Calculated properties

LDA predicts that the point defect Li(Ga) in Y2GaSnGe in #11 (1/6 substitution) has an average DOS within approximately ±0.4 eV of the Fermi level of 0.569 states/eV per atom.
optPBE-vdW predicts that LaNi4Ge2 in #140 has an average DOS within approximately ±0.4 eV of the Fermi level of 0.705 states/eV per atom.
OFR2 gives the point defect Cd(Mn) in MoMnFeAl in #216 (1/8 substitution) an average DOS within approximately ±0.4 eV of the Fermi level of 0.457 states/eV per atom.
PBEsol predicts that the point defect Si(Sn) in Cu2SnTe3 in #8 (1/5 substitution) has an average DOS within approximately ±0.4 eV of the Fermi level of 0.212 states/eV per atom.
GAM predicts that Pt10InGa5 in #10 has an average DOS within approximately ±0.4 eV of the Fermi level of 0.334 states/eV per atom and a mixing enthalpy with respect to Pbam Pt5Ga3 and Pbam Pt5In3 of 25.56 meV per atom.
WC predicts that Si substituting for Al (next to 11 Al and 1 Ni) in NiAl8 in I4/mmm (1 in 24) has an average DOS within approximately ±0.4 eV of the Fermi level of 0.390 states/eV per atom.
r²SCAN+SOC predicts that Sr substituting for Ba in BaPdAuGe2 in Cmme (1 in 6) has an average DOS within approximately ±0.4 eV of the Fermi level of 0.466 states/eV per atom.
HSE06 gives Sr2CuO3 in #71 an average DOS within approximately ±0.4 eV of the Fermi level of 0.104 states/eV per atom.
r²SCAN gives Ir2CuNi in #25 an average DOS within approximately ±0.4 eV of the Fermi level of 1.093 states/eV per atom and a mixing enthalpy with respect to Pmmn IrNi and Pmmn IrCu of 10.84 meV per atom.
OFR2 gives Hf3Ni7 in #2 an average DOS within approximately ±0.4 eV of the Fermi level of 0.674 states/eV per atom.
HSE06 gives ZrNb3N4 in #187 an average DOS within approximately ±0.4 eV of the Fermi level of 0.190 states/eV per atom.
PBEsol predicts that the neutral point defect B(i) in Ta4AlSi in #124 (cell size N_atoms = 24) has an average DOS within approximately ±0.4 eV of the Fermi level of 0.561 states/eV per atom.
BEEF-vdW predicts that La8AsTe4S3 in #166 has an average DOS within approximately ±0.4 eV of the Fermi level of 0.591 states/eV per atom.
r²SCAN+rVV10 predicts that a neutral Cr vacancy in HfCrAl6 in P4/mmm (32-atom cell) has an average DOS within approximately ±0.4 eV of the Fermi level of 0.296 states/eV per atom, a spin polarization P close to the Fermi level of -18.52 %, a M_tot per cell of 5.464 μ_B and a max. atomic spin moment ms of 2.741 μ_B.
PBEsol gives the point defect La(Er) in NaCl-type ErS (1/16 substitution) (remark: not the ground state; doubtful) an average DOS within approximately ±0.4 eV of the Fermi level of 2.607 states/eV per atom and a M_tot per cell of 34.25 μ_B.
r²SCAN predicts that the point defect Au(Pt) in HfIrPtNi in #47 (1/8 substitution) has an average DOS within approximately ±0.4 eV of the Fermi level of 0.453 states/eV per atom, a spin polarization P close to the Fermi level of -39.23 %, a M_tot per cell of 4.433 μ_B and a max. atomic spin moment ms of 0.466 μ_B.
rev-vdW-DF2 predicts that a neutral S interstitial in La2NiS in Cmcm (32-atom cell) has an average DOS within approximately ±0.4 eV of the Fermi level of 0.660 states/eV per atom.
r²SCAN gives the neutral point defect Ra(i) in RaCoTeO6 in #149 (cell size N_atoms = 27) an average DOS within approximately ±0.4 eV of the Fermi level of 0.287 states/eV per atom, a spin polarization P close to the Fermi level of -60.09 %, a M_tot per cell of 1 μ_B and a max. atomic spin moment ms of 0.249 μ_B.
LDA gives CuAgBiO4 in #2 an average DOS within approximately ±0.4 eV of the Fermi level of 0.474 states/eV per atom and a max. atomic spin moment ms of 0.000 μ_B.
r²SCAN+SOC predicts that Mo4Al3 in #139 has an average DOS within approximately ±0.4 eV of the Fermi level of 0.493 states/eV per atom.
PBEsol predicts that the point defect Au(Cu) in Ca4Cu in #221 (1/8 substitution) (remark: doubtful) has an average DOS within approximately ±0.4 eV of the Fermi level of 1.054 states/eV per atom.
HISS gives the neutral point defect Va(Te) (site 1 of 2) in Sc6PTe3Se2 in #12 (cell size N_atoms = 36) an average DOS within approximately ±0.4 eV of the Fermi level of 0.360 states/eV per atom.
SCAN gives the neutral point defect Ba(i) in BaMoSbO6 in #149 (cell size N_atoms = 27) an average DOS within approximately ±0.4 eV of the Fermi level of 0.277 states/eV per atom.
r²SCAN predicts that Hf substituting for Ta (site 1 of 2) in TaIr in Pmma (1 in 12) has an average DOS within approximately ±0.4 eV of the Fermi level of 0.741 states/eV per atom.